First-principles data

According to r2SCAN+D3(BJ), TaNbSn2S4Se4 (P-1) (remark: doubtful: the cell and its end members may not have kept one structure) has an energy of mixing from NbSnS2Se2 and TaSnS2Se2 in the C2/m structure of -1.478 meV/atom.